We ran DD-r2SCANH on Ga_Mg (site 1 of 2) in MgCdTe2 in R3m (sublattice concentration 1/8) (remark: doubtful) and found that its net spin moment of the cell is 0.500 μB and its largest spin moment on one atom is 0.130 μB.
When InGa3As3Bi in Cm is calculated with DFT (r2SCAN), the volume is 26.3 Å³ per atom.